Computed values

At the PBEsol level, the (100) surface of TiSiO4 (Cmmm) (9.4 Å film) shows an ionization potential of 7.5 eV.

At the r2SCAN level, the (010) surface of CrB-type ZrNi (14.8 Å slab) shows a γ_surf of 1.7 J/m².

According to PBE, Au (Fm-3m) (remark: doubtful) has a density of states N(E) averaged over approximately EF ± 0.4 eV of 0.278 states/eV per atom.

According to PBE, BeGePAs (R3m, No. 160) has a density of states N(E) averaged over approximately EF ± 0.4 eV of 0.091 states/eV per atom.

According to PBEsol, the (100) surface of InGaAlSb3 (Imm2, No. 44) (8.9 Å slab) has a conduction band minimum below the vacuum level of 4.0 eV.

According to SCAN, a (001) film of GeO2 (about 7 Å thick) has a conduction band minimum below the vacuum level of 6.7 eV.

At the r2SCAN+rVV10 level, N-site C (site 1 of 2) in BN (P-6m2, No. 187) (doped with 12.5% carbon) shows an a of 2.527 angstrom, a cell length c of 6.438 angstrom, an average distance from the dopant site to its 3 nearest neighbors of 1.496 angstrom and a ΔV_atom/V_atom of 1.855 %.

At the r2SCAN level, the (11-20) surface of SnCdSeTe (R3m, No. 160) (8.5 Å slab) shows a conduction band minimum below the vacuum level of 3.8 eV.

At the PBEsol level, a neutral Pb monovacancy in PbCdTe2 (R-3m, No. 166) (28-atom supercell) shows an average outward relaxation of the first-neighbor shell around the defect of 0.031 angstrom and a largest atomic shift in the host crystal of 0.094 angstrom.

At the PBEsol level, the (100) surface of tetragonal ZrO2 (5.4 Å slab) shows a γ_surf of 1.8 J/m². Experimentally, ZrO2 (tetragonal, P42/nmc) has a mean surface energy of 0.9 J/m² (powder, nanostructure, surface enthalpy, nanocrystalline, area from XRD crystallite size, oxide melt solution calorimetry).

According to PBE, LaCu2Ge2 (I4/mmm) has a volume of 18 Å³ per atom.

According to revPBE+D3(BJ), BiSbTe3 (R3m) (remark: doubtful: it includes the strain energy of another functional's geometry) has an E_form of -0.2 eV/atom.

At the MACE-MPA-0 (machine-learned potential) level, Al substituting for Ga (site 2 of 4) in InGa2N3 (P3m1) (1 in 12) shows a substitution energy of -1.8 eV.

According to r2SCAN, AlGa3P3As (Cm, No. 8) has a volume of 21 Å³ per atom.

At the PBE level, a neutral Pb-on-Se antisite defect in a sheet of SnPbSSe (36-atom supercell) (remark: doubtful) shows an E_vac − EF of 4.0 eV.

According to r2SCAN, a (110)-cut slab of CoFe (≈12 Å thick, Fe → Ru substitution at the outermost Fe sites) has a magnetic moment per atom of 2.2 μ_B/atom.

According to PET-OMAD-S (machine-learned potential), Ta2Nb2BC (P-3m1, No. 164) has an E_form of -0.5 eV/atom.

At the PBE level, the (0001) surface of 4H-Ge (P63/mmc) (13.3 Å film, hydrogen-capped) shows an ionization potential of 4.4 eV.

According to rev-vdW-DF2, Sn-site Sb in PbCl2-type SnCl2 (site fraction 1/8) has a M_tot per cell of 0.999 μB and a largest on-site spin moment of 0.333 μB.

At the PBE level, Sn2Si3Ge5C10 (C2, No. 5) shows a volume of 12 Å³ per atom.

At the HSE06 level, the (110) surface of SrCaPBr (P4/mmm) (6.1 Å film) shows a calculated minimum direct band gap of 1.731 eV.

At the PW91 level, Sc2InAlN4 (Cm, No. 8) (remark: doubtful: it includes the strain energy of another functional's geometry) shows an E_form of -1.3 eV/atom.

At the PBEsol level, the (010) surface of Pt2GeSi (P21/m, No. 11) (7.3 Å slab) shows a density of states N(E) averaged over approximately EF ± 0.2 eV of 0.374 states/eV per atom.

According to HSE06, Hg4TeSe3 (P-43m, No. 215) (remark: doubtful: it includes the strain energy of another functional's geometry) has an enthalpy of mixing ΔH_mix from the F-43m end members HgTe and HgSe of 7.961 meV/atom.